At the rev-vdW-DF2 level, Ir(MeCp)(cod) adsorbed on Ir(100) (cod: 1,5-cyclooctadiene) (remark: this method missed its lab check) shows an E_ads (negative if bound) of -1.70 eV and a formation energy E_f with respect to solid iridium and gaseous CH4 and H2 of 13.09 eV.

According to rev-vdW-DF2, SiF2I2 adsorbed on the (110) facet of tetragonal-phase MoSi2 terminated by molybdenum and silicon (remark: this method missed its lab check) has an E_ads (negative if bound) of -2.17 eV and a ΔE_form (ref. HF(g), SiH4(g), HI(g), H2(g)) of -5.93 eV.

At the r²SCAN+rVV10//rev-vdW-DF2 level, NH-precovered Ru(10-15) (8.9 NH per nm²) with adsorbed NH3 (1.35 nm² cell) (remark: the same calculation in rev-vdW-DF2 missed its lab check on clean surfaces) shows an E_ads (negative if bound) of -1.04 eV and an adsorption energy difference from the bare surface (positive if weaker) of 0.44 eV.

According to RPBE//rev-vdW-DF2, Rh(CH2CHCH2)(CO)2 adsorbate on RhSi(011) in the MnP structure type (axis setting b < a < c), Si-terminated and precovered with 20.2 Rh atoms per nm² (1.58 nm² cell) (remark: the same calculation in rev-vdW-DF2 missed its lab check on clean surfaces; an adsorbed state may be short-lived; it may split as it lands) has an E_ads (negative if bound) of -2.48 eV and an adsorption energy difference from the bare surface (positive if weaker) of -1.45 eV.

At the optB88-vdW//rev-vdW-DF2 level, RuF5 adsorbed on Ru/Si-terminated CsCl-type RuSi(110) precovered with 10.3 F per nm² (0.97 nm² cell) (remark: the same calculation in rev-vdW-DF2 missed its lab check on clean surfaces; the surface itself rearranges; the layer rearranges into a lower form than its reference; an adsorbed state may be short-lived; the layer has a lower arrangement that the search missed; the search may have missed a lower arrangement of the layer; may include a further rebuilding of the surface; the layer is metastable) shows an E_ads (negative if bound) of -4.21 eV.

At the rev-vdW-DF2//r²SCAN+rVV10 level, NO adsorbed on α-cristobalite SiO2(101) with 4.9 F per nm² (coverage 0.61 per nm², intact) (remark: not checked against measurements) shows an adsorption energy E_ads (negative = exothermic) of -0.14 eV.

At the ωB97M-V//r²SCAN+rVV10 level, Si(OEt)4 adsorbed on bare wurtzite ZnO(10-10) (coverage 0.54 per nm², intact) (remark: not checked against measurements) shows an adsorption energy E_ads (negative = exothermic) of -2.99 eV.

At the RPBE//rev-vdW-DF2 level, Al(CH3CH(CH2)CH3)3 adsorbed on Al/Ni-terminated NiAl(110) precovered with 1.8 dmap per nm² (1.64 nm² cell, dmap: 1-dimethylamino-2-propoxide) (remark: the same calculation in rev-vdW-DF2 missed its lab check on clean surfaces) shows an E_ads (negative if bound) of 0.59 eV.